First-principles data

* cubic ZrPbO₃: HSE calculated smallest valence-to-conduction band gap at the same k-point 3.477 eV
* La₂BeSb₂Te (No. 187), under 3 GPa pressure: HSE06@PBE calculated smallest valence-to-conduction band gap at the same k-point 1.418 eV
* Mo₄Se₇S, ultrathin sheet, both in-plane lattice constants changed by +1%: GGA-PBE calculated smallest valence-to-conduction band gap at the same k-point 1.505 eV
* zinc-blende ZnS (F-43m), +1.6% uniaxial strain along [111]: GW (G0W0 from PBE) calculated smallest valence-to-conduction band gap at the same k-point 3.248 eV [experimental value: unstrained ZnS (sphalerite, F-43m): band gap 3.6 eV]